SiSe₂ in Ibam, orthorhombic, +1.5% uniaxial strain along [100], other dimensions held / rev-vdW-DF2 (remark: doubtful: it relaxed to a cell whose proportions differ from the given one's by over 8%) / directional harmonic mean hole mass ⟨1/m_h*⟩⁻¹ 1.274 m_e / total energy per atom referenced to zero strain 0.150 meV/atom / longitudinal stress in uniaxial tension (+) or compression (−) 0.229 GPa
SnAl₂ZnN₄ in Cm, monoclinic / PET-OMat-S (machine-learned potential) / transverse acoustic velocity v_T in polycrystalline form 4.175 km s⁻¹ / Debye temperature from elastic constants 601.2 K
CoTi₃Hf₃SeS in P6̄, hexagonal, +0.8% biaxial strain in the (0001) plane / r2SCAN+SOC / volume 16 Å3/atom
TaTiW2 in Fm-3m / vdW-DF2 / formation energy per atom 0.0 eV per atom
hexagonal close-packed Ti, +6.75% shear strain between [0001] and [11-20] / GFN1-xTB (tight binding) / total energy per atom referenced to zero strain 11.64 meV/atom / shear stress σ_s 3.017 GPa
Ga₄RhLaSi₂ in P4/mmm, tetragonal, on the lattice of LaRhAl4Si2 / DFT-r2SCAN / electronic DOS in a window of about ±0.2 eV centered on the Fermi energy 0.287 states/eV per atom / G_Hill 33.85 GPa / aggregate Young's modulus Y (VRH) 91.50 GPa / C11 144.8 GPa / C12 89.02 GPa / C13 78.22 GPa
4H-SiC, +4.5% shear strain between [1-100] and [11-20] / MACE-MPA-0 (machine-learned potential) / total energy per atom referenced to zero strain 10.64 meV/atom / shear stress σ_s 7.200 GPa
Ti₃SiB in Cmcm, orthorhombic / BEEF-vdW / electronic DOS in a window of about ±0.2 eV centered on the Fermi energy 0.738 states/eV per atom
Pb₂IrU in Immm, orthorhombic / PET-OMat-S (machine-learned potential) / lowest optical-branch frequency at the BZ center (negative for an imaginary mode) -26.85 cm-1
nitronium nitrate (N₂O₅), at 2 GPa / HSE06+D3 / relative volume variation -7.509 %
phenanthrene (C₁₄H₁₀), at 1.5 GPa / r2SCAN+D3(BJ) / lowest optical-branch frequency at the BZ center (negative for an imaginary mode) 36.63 cm-1
CdHgSeTe in R3m, rhombohedral / DFT-r2SCAN / lowest optical-branch frequency at the BZ center (negative for an imaginary mode) 22.10 cm-1
BiScNa₂Se₂S₂ in P2/m, monoclinic, +0.5% biaxial strain in the (001) plane / v2-sregTM / calculated E_gap 1.7 eV
HfCdF₆ in R3̄, rhombohedral / DFT-r2SCAN / conduction-band effective mass 0.63 m_e
HfFe4Zr in F-43m, -1% uniaxial strain along [001] / r2SCAN+rVV10 / volume 14 Å3/atom
gray As in R-3m, -1.2% biaxial strain in the (0001) plane / rev-vdW-DF2 (remark: without LO-TO splitting) / highest phonon wavenumber at q = 0 (without LO–TO splitting) 241 cm-1 [measured: unstrained As (R-3m): highest zone-centre phonon 257 cm⁻¹ (A1g mode, crystalline As, Raman spectroscopy)]